Simulation summary

Compound; Space group; Case; Method; Magnetic moment per atom [μB/atom]
B20 MnSi(001) surface; -; 6.8 Å thin film; DFT-PBE; 0.87
CoNiPt2(110) surface; Pmmm; 6.5 Å thin film; DFT-r2SCAN; 0.98
BiFeSbTe4; R3m; -; optB88-vdW; 0.56
CCo3Ir; Pm-3m; -; DFT-PBE; 0.92